1. HfZr2PtAu2Al3 (Amm2), Ag replacing Au, 12.5% Ag substitution: r2SCAN+SOC density of states within about 0.4 eV of the Fermi energy 0.371 states/eV per atom
2. cubic titanium trialuminide, vanadium replacing Ti, 1 out of 8: r2SCAN density of states within about 0.4 eV of the Fermi energy 0.542 states/eV per atom
3. ZrWO4 (I41/amd): PBEsol density of states within about 0.4 eV of the Fermi energy 0.662 states/eV per atom, Voigt–Reuss–Hill shear modulus 97.22 GPa, polycrystalline Young's modulus (Hill) 262.1 GPa, elastic stiffness constant C11 462.4 GPa, elastic stiffness constant C12 197.9 GPa, elastic stiffness constant C13 186.6 GPa
4. Sc5RhPd4 (P4/mmm), neutral missing Pd atom (8-fold site), 40 atoms per supercell: r2SCAN density of states within about 0.4 eV of the Fermi energy 0.652 states/eV per atom
5. Mg2Pt (I4/mcm), Al replacing Mg, 1 out of 16: HSEsol density of states within about 0.4 eV of the Fermi energy 0.279 states/eV per atom
6. CsCl-type VRu, Pb replacing vanadium, 1 out of 16: r2SCAN density of states within about 0.4 eV of the Fermi energy 1.375 states/eV per atom
7. Sc2HfIn (P4/mmm): GAM density of states within about 0.4 eV of the Fermi energy 0.979 states/eV per atom
8. TiCo (Pm-3m): PBEsol density of states within about 0.4 eV of the Fermi energy 1.133 states/eV per atom, spin polarisation near the Fermi level 11.86 %, highest spin magnetic moment among all atomic sites 0.768 μ_B
9. Sb3Te4 (Cmmm): PBEsol density of states within about 0.4 eV of the Fermi energy 0.375 states/eV per atom
10. CuCoGaO4 (Imma), Ni replacing Co, 1 out of 4: r2SCAN (remark: not the ground state; doubtful) density of states within about 0.4 eV of the Fermi energy 0.279 states/eV per atom, spin polarisation near the Fermi level -83.90 %, total magnetization of the cell 19 μ_B
11. Ta4AlSi (I422), Ti replacing Ta, 1 out of 16: BEEF-vdW density of states within about 0.4 eV of the Fermi energy 0.615 states/eV per atom
12. Hf4VC5 (R-3m): HSE06 density of states within about 0.4 eV of the Fermi energy 0.189 states/eV per atom